Computed values

1. NbWMo2S8 (Cm), at 3 GPa: r2SCAN (remark: doubtful) density of states within about 0.4 eV of the Fermi energy 0.226 states/eV per atom
2. LiCuI2 (P4/mmm): PBE lowest zone-center optical phonon frequency (negative if imaginary) -53.39 cm-1